Simulation summary

According to HSE, monoclinic BaBi$_2$O$_4$ in C2/m has a calculated band gap E$_g$ of 3.91 eV.
At the r²SCAN level, TiVGeC in P-3m1 shows a density of 6.10 g cm⁻³, a formation energy with respect to competing phases of 3 meV/atom, a cohesive energy of the solid of 5.93 eV per atom and a density of states at the Fermi energy of 0.36 per eV per atom.
At the r²SCAN level, ZrCuSiAs in P4/nmm shows a K$_0$ of 133 GPa.
At the BSE on r²SCAN level, AgCuAl2S4 in I-4 shows a S K-edge linear dichroism of 0.05 Mb and a BSE core-exciton binding energy of the first S K-edge peak of -0.7 eV.
At the Meep, on r²SCAN with the gap of HSE06 level, LiScGe2O6 in Pbca shows a wire-grid polarisation extinction ratio for 193 nm light of 4.2 dB and a transmittance of the wire-grid polariser at a wavelength of 193 nm of 76 %.
According to r²SCAN+rVV10, o'-phosphorus pentoxide has a density of 2.98 g cm⁻³, a formation energy with respect to competing phases of -256 meV/atom and a cohesive energy of the solid of 5.21 eV per atom. In experiments on P2O5 (Pnma), the density is 2.89 g/cm³ (O′ (orthorhombic)). In experiments on P4O10 (phase not stated), the cohesive energy is 1612.8 kcal/mol (298 K, crystalline, thermochemical).
At the r²SCAN+rVV10 level, tetragonal In$_3$SbSe$_2$ in I4/mmm shows an average volume per atom of 25.7 Å3/atom.
According to r²SCAN, the (100) surface of monoclinic thallium tetrafluoroaluminate in C2/c has an ionization energy of 6.36 eV.
At the r²SCAN+rVV10 level, the (10$\bar{1}$1) surface of rhombohedral AcGaN in R$\bar{3}$m shows an E$_{vac}$ − E$_F$ of 3.55 eV.
According to r²SCANh, hexagonal InGaO$_3$ in P6$_3$/mmc has a calculated min. direct gap of 3.39 eV, a density of 6.78 g cm⁻³ and a formation energy with respect to competing phases of -2 meV/atom. In the lab, InGaO3 (β-Ga2O3 type, C2/m) shows a band gap of 3.3 eV (approximate).
At the r²SCAN level, the (111) surface of tetragonal dinickel boride in I4/mcm (NM calculation) shows an E$_{vac}$ − E$_F$ of 4.95 eV.
According to r²SCAN, cubic AuZnGa in F$\bar{4}$3m has a density of 10.02 g cm⁻³, a formation energy with respect to competing phases of -1 meV/atom, a cohesive energy of the solid of 2.79 eV per atom and a density of states at the Fermi energy of 0.32 per eV per atom.